Compound & System & Theory & Remark & ¹⁷O quadrupolar coupling constant C_Q [MHz] \\
\hline
InGaZnO4 with an amorphous structure & O atom (bonded to 1 In and 3 Ga at 1.87 to 2.21 Å), defect-free, melt-quenched sample 4 & HSE06 on r²SCAN geometries & such values missed their lab check; a learned potential made the glass & 2.13 \\